Simulation summary

Cr3Mo3Ge2 (R-3), SL with (m, n) = (2, 2) by HSE06 -> calculated E_g 0.0 eV
Sr2VO3 (P-3m1) by HSE12s (remark: not the ground state) -> calculated E_g 2.6 eV
ZrSeHBr (R3m) by rev-vdW-DF2 -> calculated E_g 1.7 eV
Ti2Pd3Pt3 (R-3m), SL with (m, n) = (1, 1) by r2SCAN -> calculated E_g 0.0 eV